With r2SCAN on r2SCAN+rVV10 geometries, we obtain for a surface Hf atom (bonded to 6 O, and to N of the adsorbate; 0.8 Å below the adsorbate-free surface's top heavy atom; one of 2 alike) beside intact adsorbed Zr(NMe2)4 on pristine (-111) facet of m-HfO2 (surface coverage 0.76 nm⁻²) a net Bader charge of the hafnium atom in the ground state of 2.62 e, a final-state Bader charge of Hf, including the core-hole charge of 2.74 e and a difference between the highest and lowest initial-state Hf 4f7/2 shifts of like atoms of 0.15 eV.